Simulation summary

| Crystal | Symmetry | Theory | Result |
|---|---|---|---|
| C16H16FN3O4 | P-1 | r2SCAN+rVV10 shifted to the HSE06 gap | n_∞ 1.81; ε_∞ 3.27; n(589 nm) 1.88; birefringence Δn at long wavelengths 0.397; optical birefringence at 589 nm 0.481; constringence 15 |
| C17H15NO | P-1 | r2SCAN+rVV10 shifted to the HSE06 gap | n_∞ 1.84; ε_∞ 3.38; n(589 nm) 1.91; birefringence Δn at long wavelengths 0.339; optical birefringence at 589 nm 0.420; constringence 15 |
| BaPdSeO6 | P312 | r2SCAN shifted to the HSE06 gap | n_∞ 2.15; ε_∞ 4.64; n(589 nm) 2.27; birefringence Δn at long wavelengths 0.231; optical birefringence at 589 nm 0.293; constringence 13 |
| K2PbCoO4 | I-4 | r2SCAN+U shifted to the HSE06 gap | n_∞ 2.12; ε_∞ 4.49; n(589 nm) 2.37; birefringence Δn at long wavelengths 0.025; optical birefringence at 589 nm 0.418; direct-transition absorption onset at α = 1 × 10⁴ cm⁻¹ 1.36 eV |